Calculated properties

formula & symmetry & experimental value & functional & G [GPa] & E-modulus [GPa] & Poisson's ratio σ & density [g/cm³] & inverse volume compressibility [GPa] & elastic anisotropy index Aᵁ \\
\hline
monoclinic Cr$_{5}$NaSe$_{8}$ & C2/m & - & r2SCAN meta-GGA & 28.0 & 70.9 & 0.27 & 5.05 & 49.1 & 0.54 \\
CaBi2S4 & R-3m & - & r2SCAN+rVV10 & 23.7 & 59.0 & 0.25 & 5.48 & 35.3 & 1.3 \\
orthorhombic Sn$_{3}$Ca$_{2}$Sr$_{5}$N$_{2}$ & Cmmm & - & r2SCAN meta-GGA & 34.0 & 80.7 & 0.19 & 4.53 & 42.5 & 0.20 \\
tetragonal strontium selenogallate (SrGa$_{2}$Se$_{4}$) & I422 & - & r2SCAN+rVV10 & 23.0 & 56.9 & 0.24 & 4.88 & 35.4 & 0.46 \\
cubic HgTm & Pm$\bar{3}$m & - & r2SCAN meta-GGA & 32.4 & 85.6 & 0.32 & 12.7 & 79.7 & 0.70 \\
orthorhombic BiAlMg$_{14}$ & Amm2 & - & r2SCAN meta-GGA & 18.6 & 48.6 & 0.31 & 2.64 & 41.6 & 0.14 \\
orthorhombic ZnBa$_{4}$Si$_{3}$ & Pmm2 & - & r2SCAN meta-GGA & 17.3 & 42.9 & 0.24 & 4.40 & 26.4 & 1.3 \\
monoclinic HfMnCa$_{2}$O$_{6}$ & P2$_{1}$/c & - & r2SCAN+U & 106 & 267 & 0.26 & 5.92 & 184 & 0.13 \\
Ba2PdSn2 & C2/m & - & r2SCAN meta-GGA & 13.8 & 36.7 & 0.33 & 6.22 & 36.3 & 1.0 \\
hexagonal Al$_{3}$Cu$_{2}$PtZr$_{3}$ & P$\bar{6}$2m & - & r2SCAN meta-GGA & 80.9 & 204 & 0.26 & 7.37 & 142 & 0.32 \\
CaHPO4·2H2O & Cc & shear modulus = 24 GPa (ultrasonic), Young's modulus = 63.3 GPa (powder, isotropic compact, extrapolated from high pressure to full density, ultrasonic wave propagation), Poisson's ratio = 0.31 (ultrasonic), density = 2.31 g/cm³ (288 to 298 K), bulk modulus = 55 GPa (powder, isotropic compact, extrapolated from high pressure to full density, ultrasonic wave propagation) & r2SCAN+rVV10 & 22.8 & 60.2 & 0.32 & 2.40 & 55.1 & 1.1 \\
tetragonal Ga$_{2}$Rh$_{4}$NiSc & P4/mmm & - & r2SCAN meta-GGA & 86.1 & 226 & 0.31 & 9.81 & 199 & 0.11 \\
monoclinic SnGa$_{4}$S$_{7}$ & Pc & density = 3.757 g/cm³ (monoclinic, calculated from X-ray cell) & r2SCAN meta-GGA & 20.5 & 51.2 & 0.25 & 3.67 & 34.0 & 0.68 \\
orthorhombic Al$_{5}$Pd$_{2}$Sr & Immm & - & r2SCAN meta-GGA & 48.1 & 121 & 0.26 & 4.78 & 83.1 & 0.11 \\
SrCaPtAl & R3m & - & r2SCAN+rVV10 & 7.1 & 19.7 & 0.39 & 4.65 & 25.7 & 2.0 \\
rhombohedral GaZr$_{2}$C & R3m & - & r2SCAN meta-GGA & 88.2 & 217 & 0.23 & 6.44 & 132 & 0.10 \\
C14H10ClN3S2 & P21 & - & r2SCAN+rVV10 & 5.7 & 15.0 & 0.33 & 1.59 & 13.4 & 3.9 \\
tetragonal Ir$_{3}$RhCa$_{2}$Si$_{4}$ & P$\bar{4}$m2 & - & r2SCAN meta-GGA & 50.8 & 138 & 0.36 & 8.67 & 160 & 0.24 \\
Ca2RuAuN & P4/mmm & - & r2SCAN meta-GGA & 44.1 & 113 & 0.29 & 6.89 & 76.4 & 2.8 \\
AgZnGa & P3m1 & - & r2SCAN meta-GGA & 14.9 & 42.4 & 0.42 & 8.28 & 84.6 & 6.7 \\
monoclinic Ag$_{3}$Sb$_{3}$O$_{14}$P$_{2}$ & P2$_{1}$/c & - & r2SCAN meta-GGA & 58.6 & 150 & 0.28 & 5.91 & 115 & 0.97 \\
Sr3Cu2FeO9 & P-3m1 & - & r2SCAN meta-GGA & 76.6 & 196 & 0.28 & 5.80 & 148 & 0.11 \\
monoclinic Ag$_{5}$LaBa$_{2}$S$_{6}$ & C2/m & - & r2SCAN meta-GGA & 22.8 & 60.1 & 0.32 & 5.66 & 53.4 & 0.57 \\
CaInGaBi & Pmmm & - & r2SCAN+rVV10 & 17.5 & 46.4 & 0.32 & 7.02 & 43.2 & 0.14 \\